Simulation summary

Q: What does r2SCAN+rVV10 give for the reaction Nb-O + CH3OH → Nb-OCH3 + H-O of one molecule with one Nb-O bond in vitreous Nb₂O₅ (at the top of the barrier, for one 2.05 Å bond picked for a low TS, first shell of attacked Nb: 6 O, of leaving O: 2 Nb, angle at that O: 135°) (remark: a learned potential made the glass; the attacked bond doesn't fully break)?
A: The imaginary frequency (rest of the glass fixed) is 464 cm-1, the Nb–O distance for the scissile bond (attacked to departing atom) is 2.32 Å, the Nb···O separation of the attacked centre and the guest molecule's O is 2.08 Å, the separation between the incoming molecule's O and the transferred H is 1.36 Å and the r(leaving O···transferred H) is 1.09 Å.

Task: estimate the r2SCAN+rVV10 result for the reaction B-N + CH3OH → B-OCH3 + H-N of one molecule with one B-N bond in H-containing amorphous SiBCN (8 at.% H, simulated as Si₂₈B₂₄N₅₄C₈H₁₀) (at one 1.44 Å bond picked as typical, with the attacked B bonded to 2 N and 1 C, and the leaving N to 2 B and 1 Si at angles of 117° and 121° to the bond, at the transition state) (remark: the glass is a bond-switching model; the attacked bond doesn't fully break).
Answer: imaginary frequency (rest of the glass fixed) 986 cm-1, B–N distance for the scissile bond (attacked to departing atom) 1.61 Å, B···O separation of the attacked centre and the guest molecule's O 1.58 Å, separation between the incoming molecule's O and the transferred H 1.32 Å and r(leaving N···transferred H) 1.21 Å